rev-vdW-DF2 gives the band of the rock of NH2 bonded to Hf and N (mixed with the twist of NH2 bonded to Hf and N; one mode per cell) at the reacting site after the step O-HfCl3* + N2H4 → O-HfCl2(NHNH2)* + HCl (earlier: HfCl4 binds at O-H and loses Cl as HCl) on α-cristobalite SiO2(101) with 4.9 single silanols per nm² (1.6 nm² cell) (remark: such values missed their lab check in r2SCAN+rVV10; the product may have lower forms) a harmonic wavenumber of 576 cm⁻¹. rev-vdW-DF2 gives the reaction Ni(iPr-dad)* → Ni(CH3CH(CH3)NCHCHNC(CH3)CH3)* + H* on Ni/Si-terminated NiSi(111) (iPr-dad: 1,4-diisopropyl-1,4-diazabutadiene) (remark: this method puts whole depositions too far uphill) an energy change of the surface reaction, each species adsorbed on its own of -0.05 eV.